First-principles data

harmonic transition-state theory on RPBE//rev-vdW-DF2 gives the reaction Ni(acac)2* + H* → Ni(acac)* + Hacac* on Ni/Si-terminated NiSi(111) precovered with 2.6 H per nm² (1.54 nm² cell, Hacac: acetylacetone (enol), acac: acetylacetonate) (remark: the layer rearranges into a higher form than its reference, and a lower one may exist; the barrier may be far too high, as the path may not begin at the reactant's lowest pose; only an estimate, as no saddle converged; may be too fast, as any rise to the separated fragments isn't counted) a log10(kf/s⁻¹) at 200 °C, per site at unit coverages of -6.7, a log10(kf/s⁻¹) at 300 °C, per site at unit coverages of -3.4 and a log10(kf/s⁻¹) at 400 °C, per site at unit coverages of -1.2.
DFT (r2SCAN) gives a Zn atom (bonded to 4 O; 3.95 Å from the defect) at an O vacancy holding two H (charge +2; as one H on metal and a hydroxyl; the missing O was bonded to 2 Ga and 1 Zn; nearest metals Zn at 1.7 Å, Ga at 1.8 Å, Ga at 3.0 Å, Ga at 3.1 Å and Ga at 3.6 Å) in amorphous gallium zinc oxide with an atomic Ga:Zn ratio of 1:1 (remark: not checked against measurements; a learned potential made the glass; includes a lasting rearrangement of the glass; without the cell's charged background, about 0.2 eV higher per unit of positive charge; with the core hole its sign may differ) an initial-state Zn 1s binding energy relative to the average for zinc in the defect-free film of -0.31 eV and an initial-state chemical shift of the Zn 1s XPS binding energy from the same atom's defect-free value of -0.12 eV.
hybrid DFT (HSE06) gives a near-interface Si vacancy, Hf₀.₅Zr₀.₅O₂/SiO₂ on (001) Si (1.7 Å into the Si from interface 1, the upper (001) face of Si against SiO2, at a site bonded to 4 Si, Fermi level at the VBM of Si, against Si) (remark: one site in one model; a nearby site is lower; a lower state of another sort isn't counted; the defect moves or rebonds away from this site; includes a wider rearrangement of the stack; not checked against measurements) a defect formation energy E_f for q = +1 of 3.14 eV.
r2SCAN+rVV10 gives a Sn adatom on Au(100) a nearest-neighbor Au distance at the lowest-energy site of 2.72 Å, a height above the topmost atom of the clean surface at the most stable adsorption site of 1.69 Å, a net Bader charge at the lowest-energy adsorption site of 0.71 e and an abs(μ_spin) on the adatom (Hirshfeld, lowest site) of 0.00 Bohr magnetons.
PBEsol ΔSCF on r2SCAN geometries predicts that a defect pair of an O vacancy and a Sr atom occupying a Hf lattice site in HZO (HfZrO₄) (space group Pc) (polar orthorhombic phase, Hf and Zr in alternate (001) planes, charge -2, on the O site with 2 Hf at 2.04 to 2.13 Å and 1 Zr at 2.17 Å, atom: Sr with 7 O at 2.34 to 2.96 Å, part of the defect) (remark: such values missed their lab check, which had only other elements) has a ΔEB(Sr 3d) relative to Sr_Hf (q = -2) of 0.17 eV.
ωB97X-D3(BJ) gives the transition state for the abstraction channel leading to WF₅ + GeH₃F in the gas-phase reaction of WF₆ with GeH₃ (doublet path) an absolute value of the imaginary frequency of 472 cm-1, a length of the extra tungsten-germanium bond connecting the two reaction partners of 3.82 Å, a MBO of the extra W–Ge bond between the two reactants of 0.20, a net charge of the first reactant fragment from Hirshfeld population analysis of -0.12 e and a sum of atomic spin populations over the first reactant of 0.31.
TASK on r2SCAN geometries gives Si3Ge (P-4m2) with Bi on 3.12% of the Ge sites (3.8×10²⁰ cm⁻³) (ordered alloy, periodic array of neutral dopants, at the undoped r2SCAN lattice, no spin-orbit coupling) (remark: not checked against measurements) a doping-induced valence band edge shift (aligned at the host cores) of -0.015 eV, a spectral weight retained by the valence band edge of 100 %, a percentage contribution of bismuth to the valence band maximum (VBM) of 1.4 %, a dopant-induced CB edge shift (host-core reference) of -0.164 eV, a fraction of spectral weight preserved at the conduction band edge of 88 % and a fraction of the conduction band edge state on bismuth of 7.8 %.
DFT-PBEsol predicts that cation-codoped polar orthorhombic Hf₀.₅Zr₀.₅O₂ containing Mg (6.25% of cation sites) and Nb (12.5% of cation sites) (stress-free, one quasi-random Hf13Zr13Nb4Mg2O64 cell, uniform polarization reversal through the tetragonal structure) (remark: not checked against measurements; the tetragonal structure is distorted) has a polarization reversal barrier of 48.8 meV per formula unit, an energy of the switched state relative to the initial state, with the dopant sites unchanged of -8.4 meV per formula unit and a half the switched polarization along c of 53.5 μC cm⁻².